Calculated properties

formula & space group & system & functional & result \\
\hline
MgS & P3m1 & neutral Mg vacancy (site 3 of 8), 64-atom cell, Mg-rich & DFT (PBE) & E$_{f}$ 5.80 eV \\
Sb4Se3Te3 & Cm & sheet, 3 layers & PBE+D3(BJ) & energy of cleavage 0.43 J/m^2 \\
TaVC2 & R-3m & W substituting for Ta, 1 in 7 & optB86b-vdW & density of electronic states g(E) within roughly 0.4 eV on either side of the Fermi level 0.437 states/eV per atom \\
Al2 Co1 Ni1(110) & P4/mmm & d$_{slab}$ = 6.1 Å & DFT (PBEsol) & total magnetic moment per atom 0.04 μ_B/atom \\